First-principles data

Sc2InAl2N5 (R-3m) by DFT (PBEsol) => Hill-averaged shear modulus G_H 133.3 GPa, E_VRH 332.7 GPa, C11 422.6 GPa, C12 138.3 GPa